Computed values

According to r2SCAN+rVV10, TlCdI$_{3}$ [Pnma, No. 62] has a density of 6.44 g/cm³, an energy above competing phases of 2 meV/atom and a cohesive energy of 2.33 eV/atom.